Simulation summary

polar orthorhombic (Pca21) ZrO2 with Ce on 6.25% of the cation sites, (001) film at +2% biaxial strain, one quasi-random Zr30Ce2O64 cell, uniform polarization reversal with oxygen crossing the cation planes, through Pbcm
functional: r2SCAN+rVV10
remark: not checked against measurements
barrier height for polarization switching: 137.6 meV per formula unit
ΔE between final and initial polarization states, E_final − E_initial, with dopants kept on their original sites: -0.1 meV per formula unit
switched charge density along c divided by two (P_s): 71.6 μC/cm²

InGaZnO4 (amorphous, quench rate = 270 K/ps), Zn atom (bonded to 4 O; 2.34 Å from the defect) at interstitial H (charge -1; as a hydroxyl; nearest metals Zn at 2.3 Å, Zn at 2.4 Å, In at 3.0 Å, Ga at 3.0 Å and In at 3.0 Å)
functional: DFT (r2SCAN)
remark: such values missed their lab check; a learned potential made the glass; metals trap two of the electrons, and in HSE06 such forms are almost never as stable as charge +1
C_Q(⁶⁷Zn): 21.6 MHz
η_Q: 0.40